Simulation summary

AuCo3Ca2 (R-3m, No. 166), +2% (10-10) biaxial strain | DFT-r2SCAN | density of states within about 0.2 eV of the Fermi level: 0.585 states/eV per atom | spin polarisation near the Fermi level: -57.17 % | largest spin moment on one atom: 1.714 μB | energy relative to the unstrained cell: 6.147 meV/atom | mean in-plane stress, positive in tension: 2.750 GPa
RhTe5 (Cmmm, No. 65), at 1.5 GPa | r²SCAN+rVV10 | density of states within about 0.2 eV of the Fermi level: 0.440 states/eV per atom
CuLaZn2 (F-43m, No. 216) | DFT-HSE06 | density of states within about 0.2 eV of the Fermi level: 0.308 states/eV per atom | mean Fermi velocity: 5.410 10⁵ m/s
V2Hf2C3N (Pmmm, No. 47) | DFT-PBEsol | density of states within about 0.2 eV of the Fermi level: 0.397 states/eV per atom | shear modulus (Hill average): 189.5 GPa | Young's modulus (Hill average): 458.5 GPa | Poisson's ratio (Hill average): 0.210 | longitudinal speed of sound in a polycrystal: 7.182 km/s | transverse speed of sound in a polycrystal: 4.352 km/s
rock-salt hafnium nitride (Fm-3m, No. 225), +2.4% strain along the [111] axis, no transverse cell relaxation | LAK | density of states within about 0.2 eV of the Fermi level: 0.306 states/eV per atom | mean Fermi velocity: 10.66 10⁵ m/s
NiFe2Re (P4/mmm, No. 123), at 2.5 GPa | LDA (VWN) | density of states within about 0.2 eV of the Fermi level: 1.248 states/eV per atom | mean Fermi velocity: 2.543 10⁵ m/s | spin polarisation near the Fermi level: 13.02 % | largest spin moment on one atom: 0.968 μB
CuTiB (Cmcm, No. 63), -2.25% (001) biaxial strain | DFT-r2SCAN | density of states within about 0.2 eV of the Fermi level: 0.321 states/eV per atom | energy relative to the unstrained cell: 13.94 meV/atom | mean in-plane stress, positive in tension: -9.472 GPa
Pb4Cr (Im-3m, No. 229) | DFT (LDA) (remark: not the ground state) | density of states within about 0.2 eV of the Fermi level: 0.618 states/eV per atom | spin polarisation near the Fermi level: 47.61 % | largest spin moment on one atom: 3.282 μB